{"formula": "NbRuRhAl", "sg": "P4mm", "case": "(110)-oriented surface, film thickness 6.3 Å", "xc": "GGA-PBEsol", "work function [eV]": 4.59}
{"formula": "YAgSeTe", "sg": "Cmm2", "case": "neutral Se-on-Ag antisite (Se_Ag), 32-atom supercell, elemental reference states", "xc": "PET-MAD-S 1.6 (machine-learned potential)", "defect formation enthalpy ΔHf [eV]": 0.66}
{"formula": "NiCuIn4", "case": "film with its surfaces parallel to the (101) planes, thickness ≈ 7 Å, indexed as {111} in the underlying cubic cell", "xc": "HISS", "electronic density of states near the Fermi level (within about 0.2 eV) [states/eV per atom]": 0.407}
{"formula": "Pt4Cu5Al", "sg": "P-1", "xc": "GGA-PBEsol", "ΘD (elastic) [K]": 307.3}
{"formula": "Y4AlSe2", "sg": "Cmcm", "case": "(010)-oriented surface, film thickness 13.2 Å", "xc": "GGA-PBEsol", "work function [eV]": 3.07}
{"formula": "Ca4MgAg", "sg": "P4/mmm", "case": "neutral Ag interstitial, 24-atom cell", "xc": "r²SCAN", "displacement d_max of the most displaced host atom [angstrom]": 0.374}
{"formula": "MgYPd", "sg": "P-62m", "case": "(10-10)-oriented surface, film thickness 12.8 Å", "xc": "GAM", "work function [eV]": 3.04}
{"formula": "HfSnS4", "sg": "Pmc21", "case": "sheet, 3 layers", "xc": "TASK", "calculated direct band gap [eV]": 1.913}
{"formula": "RhSbS3", "sg": "P21/m", "case": "free-standing 2D crystal, number of layers: 1", "xc": "r2SCAN+D3(BJ)", "E_f [eV atom⁻¹]": -0.43}
{"formula": "CsHO", "sg": "Pnma", "case": "(100)-oriented surface, film thickness 6.6 Å", "xc": "r2SCAN+rVV10", "surface energy per unit area [J/m2]": 0.34}
{"formula": "TiCrCl6", "case": "free-standing 2D crystal", "xc": "SOGGA", "IP [eV]": 5.02}
{"formula": "Ti2Pt2Pd", "sg": "P4/mbm", "case": "substitutional Ir on the Pt site (Ir_Pt), substitution level 1/12", "xc": "r²SCAN", "electronic density of states near the Fermi level (within about 0.4 eV) [states/eV per atom]": 0.607}